DFT results

ωB97X-D3(BJ) run on gaseous CuS, name: copper monosulfide finished: R_Cu–S = 2.092 Å